Computed values

Task: estimate the LDA result for GeSi3 (R3m, #160) (P = 4 GPa).
Answer: average volume per atom 19.3 Å^3/atom

Task: estimate the PBE result for Nb4CN3 (P3m1) (-0.75% biaxial strain in the (0001) plane).
Answer: average volume per atom 13.3 Å^3/atom

Task: estimate the r²SCAN+D3(BJ) result for Be2BiI (P3m1, #156).
Answer: average volume per atom 26.9 Å^3/atom

Task: estimate the PBE result for Ho4CrAs9 (C2/m).
Answer: average volume per atom 21.0 Å^3/atom

Q: What does SevenNet-0 (machine-learned potential) give for InGa3As3Sb (Amm2, #38)?
A: The average volume per atom is 26.7 Å^3/atom.

Q: What does PET-OMat-S (machine-learned potential) give for β-Ge3N4 (P63/m, #176) (+1% equibiaxial strain in (0001))?
A: The average volume per atom is 12.9 Å^3/atom.

Q: What does PBE give for TiMo3N4 (P-6m2, #187) (-0.75% equibiaxial strain in (0001))?
A: The average volume per atom is 9.9 Å^3/atom.

Q: What does PBEsol give for WSiC2 (P3m1)?
A: The average volume per atom is 11.5 Å^3/atom.